compound; space group; system; method; remark; log10 of the solubility in N atoms per host atom (100 °C); log10 of the solubility in N atoms per host atom (400 °C); log10 of the solubility in N atoms per host atom (800 °C)
Ta; Im-3m, cubic; nitrogen in an interstitial position (N_i), NH3/H2 atmosphere at 1 bar per gas, in the absence of compound formation; RPBE on rescaled r²SCAN geometries; "the same calculation in r2SCAN missed its lab check on heats of solution; beyond the dilute limit, so only a formal value"; 24.3; 14.2; 9.7